DFT results

Q: What does DFT-r2SCAN give for Ca2Ir3PtSi4 (space group P-4m2)?
A: The field gradient Vzz (Pt) is 9.57 ×10²¹ V/m² and the field gradient's asymmetry (Pt) is 0.00.

Q: What does DFT-r2SCAN give for Y2Pt3AuSn4 (space group P-4m2)?
A: The field gradient Vzz (Au) is -6.55 ×10²¹ V/m², the field gradient's asymmetry (Au) is 0.00, the quadrupole coupling size (Au) is 86.6 MHz and the highest NQR line (Au) is 43.3 MHz.

Task: estimate the DFT-r2SCAN result for MgAuZn4 (space group Cmcm).
Answer: field gradient Vzz (Au) 14.7 ×10²¹ V/m² and field gradient's asymmetry (Au) 0.15

Task: estimate the r2SCAN+rVV10 result for Ag2HgSnTeSe3 (space group Cm).
Answer: field gradient Vzz (Hg) 12.5 ×10²¹ V/m², field gradient's asymmetry (Hg) 0.55, quadrupole coupling size (Hg) 117 MHz and highest NQR line (Hg) 61.5 MHz

Q: What does DFT-r2SCAN give for HfIrAl (space group Cmcm)?
A: The field gradient Vzz (Hf) is 12.5 ×10²¹ V/m², the quadrupole coupling size (Hf) is 1017 MHz, the highest NQR line (Hf) is 217 MHz, the field gradient Vzz (Ir) is -10.9 ×10²¹ V/m² and the field gradient's asymmetry (Ir) is 0.63.

Q: What does DFT-r2SCAN give for Sc4MgRhIr2 (space group R-3m)?
A: The field gradient Vzz (Ir) is -3.13 ×10²¹ V/m², the field gradient's asymmetry (Ir) is 0.00, the quadrupole coupling size (Ir) is 61.8 MHz and the highest NQR line (Ir) is 30.9 MHz.

Task: estimate the DFT-r2SCAN result for Mn3Pd3Pt2 (space group Cmmm).
Answer: field gradient Vzz (Pt) 5.83 ×10²¹ V/m² and field gradient's asymmetry (Pt) 0.85

Task: estimate the DFT-r2SCAN result for Ba3Tb2IrO9 (space group P-3m1).
Answer: field gradient Vzz (Ir) 1.40 ×10²¹ V/m², field gradient's asymmetry (Ir) 0.22, quadrupole coupling size (Ir) 27.5 MHz and highest NQR line (Ir) 13.9 MHz

Task: estimate the DFT-r2SCAN result for La2IrPt3Al4 (space group P-4m2).
Answer: field gradient Vzz (Ir) 7.92 ×10²¹ V/m² and field gradient's asymmetry (Ir) 0.00

Task: estimate the DFT-r2SCAN result for MnPt4CuGa2 (space group P4/mmm).
Answer: field gradient Vzz (Pt) -12.1 ×10²¹ V/m² and field gradient's asymmetry (Pt) 0.47

Q: What does DFT-r2SCAN give for Ti2Co2RhIrSi2 (space group P-4m2)?
A: The field gradient Vzz (Ir) is -0.16 ×10²¹ V/m², the field gradient's asymmetry (Ir) is 0.00, the quadrupole coupling size (Ir) is 3.09 MHz and the highest NQR line (Ir) is 1.54 MHz.

Q: What does DFT-r2SCAN give for Rh2PtIn (space group I4/mmm)?
A: The field gradient Vzz (Pt) is -1.52 ×10²¹ V/m² and the field gradient's asymmetry (Pt) is 0.00.

Task: estimate the DFT-r2SCAN result for La8AuIn2 (space group C2/m).
Answer: field gradient Vzz (Au) 11.5 ×10²¹ V/m², field gradient's asymmetry (Au) 0.38, quadrupole coupling size (Au) 152 MHz and highest NQR line (Au) 77.8 MHz

Task: estimate the r2SCAN+rVV10 result for CuAu3Te2 (space group R-3m).
Answer: field gradient Vzz (Au) -42.6 ×10²¹ V/m² and field gradient's asymmetry (Au) 0.25

Q: What does DFT-r2SCAN give for LaCuAuGa2 (space group Imm2)?
A: The field gradient Vzz (Au) is 2.58 ×10²¹ V/m², the field gradient's asymmetry (Au) is 0.41, the quadrupole coupling size (Au) is 34.1 MHz and the highest NQR line (Au) is 17.5 MHz.

Task: estimate the DFT-r2SCAN result for Rb2LaHgF8 (space group P-1).
Answer: field gradient Vzz (Hg) 14.8 ×10²¹ V/m², field gradient's asymmetry (Hg) 0.98, quadrupole coupling size (Hg) 138 MHz and highest NQR line (Hg) 79.5 MHz

Task: estimate the DFT-r2SCAN result for Pt2Cu2Au (space group Cmmm).
Answer: field gradient Vzz (Au) 8.48 ×10²¹ V/m², field gradient's asymmetry (Au) 0.34, quadrupole coupling size (Au) 112 MHz and highest NQR line (Au) 57.1 MHz

Task: estimate the DFT-r2SCAN result for Sr6RhAu2N (space group P21/c).
Answer: field gradient Vzz (Au) 8.89 ×10²¹ V/m², field gradient's asymmetry (Au) 0.73, quadrupole coupling size (Au) 118 MHz and highest NQR line (Au) 63.7 MHz

Q: What does DFT-r2SCAN give for Lu3Ir (space group Pnma)?
A: The field gradient Vzz (Ir) is 17.3 ×10²¹ V/m², the field gradient's asymmetry (Ir) is 0.50, the quadrupole coupling size (Ir) is 342 MHz and the highest NQR line (Ir) is 178 MHz.

Q: What does DFT-r2SCAN give for Y2Pd3Au2 (space group C2/m)?
A: The field gradient Vzz (Au) is -9.75 ×10²¹ V/m², the field gradient's asymmetry (Au) is 0.48, the quadrupole coupling size (Au) is 129 MHz and the highest NQR line (Au) is 66.9 MHz.

Q: What does DFT-r2SCAN give for IrPt2Sn4 (space group R-3m)?
A: The field gradient Vzz (Ir) is -20.9 ×10²¹ V/m², the field gradient's asymmetry (Ir) is 0.00, the quadrupole coupling size (Ir) is 412 MHz, the highest NQR line (Ir) is 206 MHz, the field gradient Vzz (Pt) is -16.1 ×10²¹ V/m² and the field gradient's asymmetry (Pt) is 0.00.

Q: What does DFT-r2SCAN give for MoPt6Zn (space group P4/mmm)?
A: The field gradient Vzz (Mo) is 0.31 ×10²¹ V/m², the quadrupole coupling size (Mo) is 0.163 MHz and the highest NQR line (Mo) is 0.049 MHz.

Q: What does DFT-r2SCAN give for Rh4Pt4Sn (space group I4/mmm)?
A: The field gradient Vzz (Rh) is -0.48 ×10²¹ V/m², the field gradient's asymmetry (Rh) is 0.20, the field gradient Vzz (Pt) is 3.08 ×10²¹ V/m² and the field gradient's asymmetry (Pt) is 0.09.

Q: What does DFT-r2SCAN give for Ag2AuF (space group P4/mmm)?
A: The field gradient Vzz (Au) is 6.68 ×10²¹ V/m², the field gradient's asymmetry (Au) is 0.00, the quadrupole coupling size (Au) is 88.4 MHz and the highest NQR line (Au) is 44.2 MHz.

Task: estimate the DFT-r2SCAN result for Ir3Si7 (space group Im-3m).
Answer: field gradient Vzz (Ir) -1.03 ×10²¹ V/m², field gradient's asymmetry (Ir) 0.00, quadrupole coupling size (Ir) 20.3 MHz and highest NQR line (Ir) 10.1 MHz

Task: estimate the r2SCAN+rVV10 result for FePtSe4 (space group C2/m).
Answer: field gradient Vzz (Fe) 12.0 ×10²¹ V/m² and field gradient's asymmetry (Fe) 0.16

Task: estimate the r2SCAN+rVV10 result for La6Au2ON (space group P21/c).
Answer: field gradient Vzz (Au) 11.4 ×10²¹ V/m², field gradient's asymmetry (Au) 0.40, quadrupole coupling size (Au) 150 MHz and highest NQR line (Au) 77.1 MHz

Q: What does DFT-r2SCAN give for Ba2PtAu6Bi (space group C2/m)?
A: The field gradient Vzz (Pt) is -17.6 ×10²¹ V/m² and the field gradient's asymmetry (Pt) is 0.33.

Task: estimate the DFT-r2SCAN result for BaMg2Ir2 (space group I4/mmm).
Answer: field gradient Vzz (Ir) 8.21 ×10²¹ V/m², field gradient's asymmetry (Ir) 0.00, quadrupole coupling size (Ir) 162 MHz and highest NQR line (Ir) 81.0 MHz

Task: estimate the DFT-r2SCAN result for AuSb2Se (space group C2/m).
Answer: field gradient Vzz (Au) -5.27 ×10²¹ V/m², field gradient's asymmetry (Au) 0.11, quadrupole coupling size (Au) 69.7 MHz and highest NQR line (Au) 34.9 MHz

Task: estimate the r2SCAN+rVV10 result for CsRbHg2Cl6 (space group C2/c).
Answer: field gradient Vzz (Rb) -2.11 ×10²¹ V/m²

Task: estimate the DFT-r2SCAN result for CePt2 (space group Fd-3m).
Answer: field gradient Vzz (Pt) -22.2 ×10²¹ V/m² and field gradient's asymmetry (Pt) 0.00